DFT results

Calculations on an ordered monolayer of the thiol C8H18S (R-SH → RS* + H*, R = octyl, H* on a surface anion) on adsorbate-free GaN(10-10) (surface density 2.43 molecules per nm², 2 in each cell) with optB88-vdW on rev-vdW-DF2 geometries (remark: this kind of calculation missed its lab check; such changes were mostly too negative) yield a coating-induced vacuum level shift without band bending of -0.72 eV.